First-principles data

Task: estimate the LDA result for Ti2V3N5 (space group P-6m2).
Answer: average DOS within approximately ±0.2 eV of the Fermi level 0.538 states/eV per atom and largest local magnetic moment (spin contribution) 0.000 μB

Task: estimate the SCAN+rVV10 result for orthorhombic GaPt2Sc3 (space group Immm, No. 71) (biaxially strained by -0.5% in the (010) plane).
Answer: average DOS within approximately ±0.2 eV of the Fermi level 0.517 states/eV per atom

Task: estimate the r²SCAN result for hexagonal AsC2GeMo4 (space group P-6m2, No. 187).
Answer: average DOS within approximately ±0.2 eV of the Fermi level 0.570 states/eV per atom

Q: What does WC give for trigonal Ga2InPt2Sc (space group P-3m1, No. 164) (at 5 GPa)?
A: The average DOS within approximately ±0.2 eV of the Fermi level is 0.439 states/eV per atom.

Q: What does r²SCAN give for rhombohedral CMgTi2 (space group R3m, No. 160)?
A: The average DOS within approximately ±0.2 eV of the Fermi level is 0.637 states/eV per atom, the Fermi velocity averaged over the Fermi surface is 3.027 10⁵ m/s, the VRH shear modulus G is 37.10 GPa, the VRH Young's modulus is 99.30 GPa, the second-order elastic constant C11 is 234.7 GPa and the second-order elastic constant C12 is 79.51 GPa.

Task: estimate the LDA result for rhombohedral BaGaLiPd (space group R3m, No. 160).
Answer: average DOS within approximately ±0.2 eV of the Fermi level 0.760 states/eV per atom and Fermi velocity averaged over the Fermi surface 3.321 10⁵ m/s

Q: What does WC give for cubic GeIr3 (space group Fm-3m, No. 225)?
A: The average DOS within approximately ±0.2 eV of the Fermi level is 1.560 states/eV per atom and the Fermi velocity averaged over the Fermi surface is 2.310 10⁵ m/s.

Task: estimate the TM result for rhombohedral SSc2Te2 (space group R-3m, No. 166).
Answer: average DOS within approximately ±0.2 eV of the Fermi level 0.088 states/eV per atom

Task: estimate the WC result for L12 AuCu3 (space group Pm-3m).
Answer: average DOS within approximately ±0.2 eV of the Fermi level 0.281 states/eV per atom, VRH shear modulus G 52.65 GPa, VRH Young's modulus 142.9 GPa, second-order elastic constant C11 202.4 GPa, second-order elastic constant C12 148.2 GPa and second-order elastic constant C44 82.02 GPa
Experiment gives it a C11 of 190.7 GPa (fcc, single crystal, ordered), a C12 of 138.3 GPa (single crystal) and a C44 of 66.3 GPa (single crystal). Experiment gives AuCu3 (fcc, Fm-3m) a Young's modulus of 114.74 GPa (polycrystal).

Task: estimate the GGA-PBEsol result for cubic AgAu4La (space group F-43m, No. 216).
Answer: average DOS within approximately ±0.2 eV of the Fermi level 0.511 states/eV per atom, VRH shear modulus G 32.27 GPa, VRH Young's modulus 89.28 GPa, second-order elastic constant C11 166.8 GPa, second-order elastic constant C12 107.9 GPa and second-order elastic constant C44 34.30 GPa

Q: What does GGA-PBEsol give for tetragonal CaGePdSi2 (space group I4mm, No. 107) (in the unit cell of CaPdGa2Ge)?
A: The average DOS within approximately ±0.2 eV of the Fermi level is 0.219 states/eV per atom.

Task: estimate the HSE12+SOC result for tetragonal Ga2NbV2 (space group P4/mbm, No. 127) ([110] axis strained by -2.4%, remaining dimensions unchanged).
Answer: average DOS within approximately ±0.2 eV of the Fermi level 0.322 states/eV per atom

Q: What does GGA-PBEsol give for Pd2AlPb3 (space group Fmm2) (on the lattice of Pd2InPb3)?
A: The average DOS within approximately ±0.2 eV of the Fermi level is 0.413 states/eV per atom, the VRH shear modulus G is 22.36 GPa, the VRH Young's modulus is 60.24 GPa, the ν_VRH is 0.347, the longitudinal sound velocity vl (polycrystalline) is 2.978 km/s and the transverse acoustic velocity vT in polycrystalline form is 1.440 km/s.

Q: What does LDA give for tetragonal NbNiPt2 (space group I4/mmm, No. 139)?
A: The average DOS within approximately ±0.2 eV of the Fermi level is 0.481 states/eV per atom and the Fermi velocity averaged over the Fermi surface is 4.498 10⁵ m/s.

Q: What does GGA-PBEsol give for cubic Ru3V (space group Pm-3m, No. 221)?
A: The average DOS within approximately ±0.2 eV of the Fermi level is 1.165 states/eV per atom, the Fermi velocity averaged over the Fermi surface is 4.444 10⁵ m/s, the VRH shear modulus G is 152.6 GPa, the VRH Young's modulus is 392.2 GPa, the second-order elastic constant C11 is 439.9 GPa and the second-order elastic constant C12 is 236.5 GPa.

Q: What does rVV10+U+SOC give for LaPt3 (space group Pm-3m)?
A: The average DOS within approximately ±0.2 eV of the Fermi level is 0.626 states/eV per atom.

Task: estimate the HSE result for orthorhombic molybdenum diphosphide (space group Cmc2_1, No. 36) (at 12 GPa).
Answer: average DOS within approximately ±0.2 eV of the Fermi level 0.109 states/eV per atom

Q: What does LDA give for monoclinic Ag3Au2Sc2 (space group C2/m, No. 12)?
A: The average DOS within approximately ±0.2 eV of the Fermi level is 0.381 states/eV per atom.

Q: What does LDA (VWN) give for NbRh (space group P4/mmm)?
A: The average DOS within approximately ±0.2 eV of the Fermi level is 0.810 states/eV per atom and the Fermi velocity averaged over the Fermi surface is 6.199 10⁵ m/s.

Task: estimate the r²SCAN result for Ti5CoSi2 (space group P-4m2).
Answer: average DOS within approximately ±0.2 eV of the Fermi level 1.178 states/eV per atom, VRH shear modulus G 55.99 GPa, VRH Young's modulus 149.3 GPa, second-order elastic constant C11 235.3 GPa, second-order elastic constant C12 112.7 GPa and second-order elastic constant C13 81.52 GPa

Task: estimate the rev-vdW-DF2 result for trigonal P2PbSi (space group P3m1, No. 156) (biaxially strained by -4.5% in the (0001) plane).
Answer: average DOS within approximately ±0.2 eV of the Fermi level 0.301 states/eV per atom, Fermi velocity averaged over the Fermi surface 3.479 10⁵ m/s, strain energy per atom 43.33 meV per atom and mean in-plane normal stress in the tension-positive convention -5.644 GPa

Task: estimate the GGA-PBEsol result for orthorhombic Al2CuPd6 (space group Fmmm, No. 69).
Answer: average DOS within approximately ±0.2 eV of the Fermi level 0.343 states/eV per atom, VRH shear modulus G 63.33 GPa, VRH Young's modulus 170.4 GPa, ν_VRH 0.345, longitudinal sound velocity vl (polycrystalline) 5.164 km/s and transverse acoustic velocity vT in polycrystalline form 2.510 km/s

Task: estimate the TM result for PuSb (space group P4/mmm).
Answer: average DOS within approximately ±0.2 eV of the Fermi level 1.587 states/eV per atom, Fermi velocity averaged over the Fermi surface 1.898 10⁵ m/s, near-EF spin polarization 74.06 %, largest local magnetic moment (spin contribution) 5.467 μB and structural energy difference relative to the Pm-3m form -39.36 meV per atom
As measured, PuSb (NaCl type, Fm-3m) has an ordered moment of 0.75 μB (for Pu, ferromagnetic phase).

Task: estimate the r²SCAN result for tetragonal CuIr5 (space group P4/mmm, No. 123).
Answer: average DOS within approximately ±0.2 eV of the Fermi level 0.912 states/eV per atom